DFT results

Task: estimate the r²SCAN+SOC result for the (100) surface of Au4Al [I4/m] (10.8 Å film) (remark: doubtful: it includes the strain energy of another functional's geometry).
Answer: surface energy 0.99 J/m²

Q: What does r²SCAN+SOC give for a neutral Rh vacancy (4-fold site) in SrRh6SbAs3 [P-6m2, #187] (33-atom cell, from the pure elements) (remark: doubtful: it includes the strain energy of another functional's geometry)?
A: The formation energy is 0.61 eV.

Task: estimate the r²SCAN+rVV10 result for a Sn-for-Ti substitution (site 1 of 2) in ZrTi2NbN4 [P4mm, #99] (1 in 8).
Answer: substitution energy 6.45 eV

Q: What does r²SCAN+D3(BJ)-ATM give for the (1 0 0) face of strontium selenate [Cmcm, #63] (11.2 Å film)?
A: The electron affinity is 3.14 eV.

Q: What does HISS give for a neutral Sc interstitial in ScCu6O8 [Fm-3m, #225] (30-atom cell)?
A: The density of states within about 0.4 eV of the Fermi level is 0.326 states/eV per atom.

Q: What does vdW-DF-cx give for a Hf-for-Pt substitution in 1T-platinum diselenide (1 in 9)?
A: The density of states within about 0.4 eV of the Fermi level is 0.144 states/eV per atom.

Task: estimate the HSE12s result for the (0 1 0) face of RbBeCl3 [Cmc2_1, #36] (13.7 Å film).
Answer: calculated smallest direct gap 6.505 eV

Task: estimate the HISS result for Sc2Pd2Ga [Immm, #71].
Answer: calculated band gap 0.00 eV

Q: What does r²SCAN+D3(BJ) give for a Si-for-In substitution (site 2 of 6) in In2NP [P3m1, #156] (1 in 18) (remark: doubtful: it includes the strain energy of another functional's geometry)?
A: The substitution energy is -1.21 eV.

Task: estimate the HSE result for a slab model of the (100) surface of YIn6 (about 10 Å thick, with Ga for the outermost In).
Answer: work function 3.97 eV

Q: What does MS-B86bl give for the (0 0 1) face of Ti4In2C [I4_1/amd, #141] (6.4 Å film) (remark: doubtful: it includes the strain energy of another functional's geometry)?
A: The surface energy is 1.15 J/m².

Task: estimate the GGA-PBEsol result for a slab model of the (0001) surface of Sc3Rh2 (about 11 Å thick).
Answer: density of states within about 0.2 eV of the Fermi level 0.782 states/eV per atom

Q: What does r²SCAN give for the (11-20) surface of Ni3GeSi [P-6m2] (5.7 Å film)?
A: The calculated band gap is 0.00 eV.

Task: estimate the r²SCAN+D3(BJ) result for Nb2WS4Se2 [Cm, #8].
Answer: formation energy -1.07 eV per atom

Task: estimate the GGA-PBEsol result for In substituting for Al (15-fold site) in Nb3CrAl2C2 [P3m1] (1 in 8).
Answer: substitution energy 0.49 eV

Q: What does optPBE-vdW give for a neutral Cs vacancy in CsHg2InTe4 [I222, #23] (32-atom cell)?
A: The net spin moment of the cell is 0.995 μB and the largest spin moment on one atom is 0.057 μB.